RPBE//rev-vdW-DF2 gives the reaction Rh(EtCp)(chd)* + H* → Rh(chd)* + EtCpH* on Rh(211) (EtCpH: 1-ethylcyclopentadiene, chd: 1,3-cyclohexadiene) (remark: an adsorbate's ring lies on the surface, and has nearly left its metal; the path may rise further; only an estimate, as no saddle converged) an activation barrier from the separately adsorbed reactants of 2.81 eV. r2SCAN+rVV10//rev-vdW-DF2 gives the reaction of adsorbed H$_2$O with adsorbed O to form 2 adsorbed OH on the Al/Ru-terminated (110) surface of RuAl (remark: the same calculation in rev-vdW-DF2 missed its lab check; the slab's lower magnetic state isn't used) an activation barrier from the separately adsorbed reactants of 0.31 eV.